Simulation summary

Q: What does HSE06 give for CdTiGa2 (space group P4/mmm)?
A: The C13 is 59.48 GPa, the C33 is 191.5 GPa, the C44 is 41.66 GPa, the polycrystalline Poisson's ratio ν (Hill average) is 0.275, the aggregate compressional wave velocity V_P is 4.843 km/s and the transverse elastic wave velocity in the polycrystal is 2.700 km/s.